DFT results

formula; system; functional; remark; result
interfacial Ge dangling bond (Si₂Ge back-bonds) at SiO2 on unstrained Si0.75Ge0.25(001); 1.4 Å into the Si0.75Ge0.25 from interface 1, total charge 0, reaction: Ge• + H2 → Ge-H + H; r²SCAN; "one path at one site in one model; the released atom ends up bonded, not free; the reactants have a lower arrangement; the same calculation in HSE06 missed its lab check"; energy of the initial state relative to the neutral dangling bond alone and H2 in the gas 0.26 eV
triply O-backbonded Si dangling bond near the interface of nitrogen-incorporated SiO2 on Si(001); 5.8 Å into the amorphous SiO2 from interface 1, total charge 0, reaction: Si• + H2 → Si-H + H; r²SCAN; "one path at one site in one model; the same calculation in HSE06 missed its lab check"; "energy of the initial state relative to the neutral dangling bond alone and H2 in the gas 0.52 eV; energy of the transition state relative to the neutral dangling bond alone and H2 in the gas 0.90 eV; energy of the final state relative to the neutral dangling bond alone and H2 in the gas 0.70 eV; reaction energy from separated reactants to separated products 0.56 eV"
a Si dangling bond (backed by three C) near the interface of SiO2 on the polar faces of 4H-SiC (model 3); 0.6 Å into the 4H-SiC from interface 1, the Si face, (0001), of 4H-SiC against SiO2, total charge 0, reaction: Si• + H2 → Si-H + H; RPBE; "one path at one site in one model; the released atom ends up bonded, not free; the reactants have a lower arrangement; the same calculation in HSE06 missed its lab check"; energy of the initial state relative to the neutral dangling bond alone and H2 in the gas 0.57 eV
unsaturated bond on a Ge atom bonded to three O atoms, close to the interface of GeO2 on Ge(111); 5.9 Å into the amorphous GeO2 from interface 2, total charge 0, reaction: Ge• + H2 → Ge-H + H; r²SCAN+rVV10; "one path at one site in one model; not checked against measurements"; "energy of the initial state relative to the neutral dangling bond alone and H2 in the gas -0.11 eV; energy of the transition state relative to the neutral dangling bond alone and H2 in the gas 0.94 eV; energy of the final state relative to the neutral dangling bond alone and H2 in the gas 0.87 eV; reaction energy from separated reactants to separated products 1.02 eV"
a Si dangling bond (backed by three N) near the interface of Si3N4 on the polar faces of Al0.25Ga0.75N; 5.1 Å into the amorphous Si3N4 from interface 2, the N face, (000-1), of Al0.25Ga0.75N against Si3N4, total charge 0, reaction: Si• + H2 → Si-H + H; r²SCAN; "one path at one site in one model; not checked against measurements"; "energy of the initial state relative to the neutral dangling bond alone and H2 in the gas 0.36 eV; energy of the transition state relative to the neutral dangling bond alone and H2 in the gas 0.76 eV; energy of the final state relative to the neutral dangling bond alone and H2 in the gas 0.65 eV; reaction energy from separated reactants to separated products 0.65 eV"
near-interface N dangling bond back-bonded to three Ga atoms in Si3N4/GaN(1-100); 1.0 Å into the GaN from interface 2, total charge 0, reaction: N• + H2 → N-H + H; LC-ωPBE; "one path at one site in one model; the start was held apart, and is no minimum; not checked against measurements"; energy of the initial state relative to the neutral dangling bond alone and H2 in the gas 1.09 eV